{"compound": "In24MnSi23O72", "space_group": "P312", "method": "r²SCAN", "remark": "the magnetic order is undecided", "net moment [μB/atom]": 0.03}
{"compound": "Al5As3Se3", "space_group": "Pmm2", "method": "r²SCAN+rVV10", "net moment [μB/atom]": 0.00}
{"compound": "La3Tl", "space_group": "Pm-3m", "method": "r²SCAN", "remark": "the magnetic order is undecided", "net moment [μB/atom]": 0.27}
{"compound": "LiLaC2N4", "space_group": "P2_1/m", "method": "r²SCAN+rVV10", "net moment [μB/atom]": 0.00}
{"compound": "La2TlI2", "space_group": "R-3m", "method": "r²SCAN+rVV10", "net moment [μB/atom]": 0.00}
{"compound": "GaHf2", "space_group": "I4/mcm", "method": "r²SCAN", "net moment [μB/atom]": 0.00}
{"compound": "t-Te", "method": "r²SCAN+rVV10", "net moment [μB/atom]": 0.00}
{"compound": "Fe2CoLi3O6", "space_group": "C2/m", "method": "r²SCAN", "net moment [μB/atom]": 0.00}
{"compound": "NbHf4N5", "space_group": "P-6m2", "method": "r²SCAN", "net moment [μB/atom]": 0.00}
{"compound": "SnTa6Sb", "space_group": "Pm-3", "method": "r²SCAN", "net moment [μB/atom]": 0.00}
{"compound": "Ni5Ta", "space_group": "Cmmm", "method": "r²SCAN+rVV10", "net moment [μB/atom]": 0.00}
{"compound": "Bi2O2Se", "space_group": "I4/mmm", "method": "optB86b-vdW", "net moment [μB/atom]": 0.00}
{"compound": "Zn2SiO5", "space_group": "Imm2", "method": "r²SCAN", "net moment [μB/atom]": 0.00}
{"compound": "ZnPaGe2", "space_group": "P4/mmm", "method": "r²SCAN", "net moment [μB/atom]": 0.00}
{"compound": "triclinic NbBiO4", "method": "HSE", "net moment [μB/atom]": 0.00}
{"compound": "IrAl2O6", "space_group": "P321", "method": "r²SCAN+rVV10", "net moment [μB/atom]": 0.00}
{"compound": "MoBe15O16", "space_group": "Cm", "method": "r²SCAN", "net moment [μB/atom]": 0.12}
{"compound": "Li4Ag4Au", "space_group": "I4/mmm", "method": "r²SCAN", "net moment [μB/atom]": 0.00}
{"compound": "BiNiO5As", "space_group": "P-1", "method": "r²SCAN+U+rVV10", "net moment [μB/atom]": 0.00}
{"compound": "TaTi2O6", "space_group": "P-31m", "method": "r²SCAN", "net moment [μB/atom]": 0.11}
{"compound": "Mg2Ag6In", "space_group": "I4/mmm", "method": "r²SCAN", "net moment [μB/atom]": 0.00}
{"compound": "CaNb2O6", "space_group": "Pbcn", "method": "r²SCAN", "net moment [μB/atom]": 0.00}
{"compound": "CdCu2GeTe3S", "space_group": "Cm", "method": "r²SCAN+rVV10", "net moment [μB/atom]": 0.00}
{"compound": "HfFeSi2", "space_group": "Immm", "method": "r²SCAN", "remark": "the magnetic order is undecided", "net moment [μB/atom]": 0.00}